DFT results

crystal; symmetry; system; theory; remark; substitution energy E_sub [eV]
WMo2C3; P-6m2; substitutional Hf on the W site (Hf_W), 1 in every 4 substituted; DFT-r2SCAN; -; 0.63
SnC; P3m1; Sb substituting for Sn (site 1 of 5), 1 in 15; PET-OMat-S (machine-learned potential); -; 0.93
Li6LaYBi4; P2/m; substitutional Sb on the Bi site (Sb_Bi) (next to 2 La, 7 Li and 1 Y), 1 in every 8 substituted; DFT-PBEsol; doubtful: it includes the strain energy of another functional's geometry; -0.36
Mg4SeTe3; P-4m2; substitutional P on the Se site (P_Se), 1 in every 4 substituted; DFT-r2SCAN; doubtful: it includes the strain energy of another functional's geometry; 2.84
GaP; R-3m; substitutional In on the Ga site (In_Ga), 1 in every 26 substituted; DFT-r2SCAN; -; 0.47
PbSi11; P3m1; substitutional As on the Si site (As_Si) (site 5 of 11), 1 in every 44 substituted; DFT-r2SCAN; -; 0.46
InGaS2; R3m; Cd substituting for In, 1 in 7; DFT (LDA); doubtful: it includes the strain energy of another functional's geometry; 0.98
KCd13; Fm-3c; substitutional In on the Cd site (In_Cd) (12-fold site), 1 in every 26 substituted; DFT-PBEsol; -; 0.32